Calculated properties

According to HSE06, Au_Hf in m-HfO2 (total magnetic moment 0 μB for q = -3 and 1 μB for q = -4) (remark: it has rearranged away from the named sites; one charge is never the lowest (negative U)) has a mass-weighted displacement ΔQ between the charge states (-3/-4) of 6.88 amu^½ Å and a largest displacement of an atom between the charge states (-3/-4) of 0.52 Å.